Compound  System  Theory  Remark  Log10 of the forward rate constant in s⁻¹ (200 °C)  Log10 of the forward rate constant in s⁻¹ (300 °C)  Log10 of the forward rate constant in s⁻¹ (400 °C)  Log10 of the backward rate constant in s⁻¹ (300 °C, per site at unit coverages)  Log10 of the reaction probability per collision from the gas (300 °C)
reaction Ru(CH2CHCHCH2)(PhEt)* → Ru(CH2CHCHCH)(PhEt)* + H* on Ru(10-11)  PhEt: ethylbenzene  harmonic transition-state theory on rev-vdW-DF2  this method missed its lab check on barriers; the barrier may be far too high, as the path may not begin at the reactant's lowest pose  5.7  7.1  8.2  5.8  0.0